Computed values

According to PBEsol, Gd_{Y} (next to 3 Si and 3 Te) in rhombohedral PSi3Te4Y8 (space group R-3m) (1 in 16) has a ΔE_sub of 0.04 eV. According to PBEsol, Mn_{Fe} in cubic FeNiO6Sr2 (space group Fm-3m) (1 in 4) (remark: doubtful) has a ΔE_sub of -1.01 eV. According to vdW-DF-cx, B_{C} in hexagonal CHf2Zn (space group P6_3/mmc) (1 in 8) (remark: doubtful: it includes the strain energy of another functional's geometry) has a ΔE_sub of 1.33 eV. According to PBEsol, Hf_{Zr} in orthorhombic Al5CuZr2 (space group Pbam) (1 in 8) has a ΔE_sub of 0.35 eV. According to rev-vdW-DF2, Al substituting for Hg in K2HgSiTe4 (space group I-42m) (1 in 4) (remark: doubtful: it includes the strain energy of another functional's geometry) has a ΔE_sub of -0.61 eV. At the r²SCAN+SOC level, Au_{Pd} (site 2 of 2) in monoclinic Ag3NiPd2Sn2 (space group Pm) (1 in 8) (remark: doubtful: it includes the strain energy of another functional's geometry) shows a ΔE_sub of 0.52 eV. At the r²SCAN level, Cd_{Sr} in orthorhombic O4SnSr2 (space group Cmce) (1 in 8) shows a ΔE_sub of 4.45 eV. According to HSE06, Si substituting for Sb (next to 2 Au and 3 Se) in AuSb3Se3 (space group P21/m) (1 in 12) has a ΔE_sub of 0.24 eV. At the PET-OMat-S (machine-learned potential) level, Zn_{Pd} in tetragonal GaNiPd (space group P4/nmm) (1 in 8) shows a ΔE_sub of 0.70 eV. At the SevenNet-l3i5 (machine-learned potential) level, Au substituting for Zn in La2CoZnBi (space group P4/mmm) (1 in 6) shows a ΔE_sub of -0.30 eV. At the PBEsol level, Ta_{Sc} in orthorhombic Sc2Si3 (space group Fdd2) (1 in 12) shows a ΔE_sub of 1.04 eV. According to r²SCAN+D3(BJ), Hg_{In} in weberite-type Ag2F7InMg (1 in 4) has a ΔE_sub of 5.14 eV.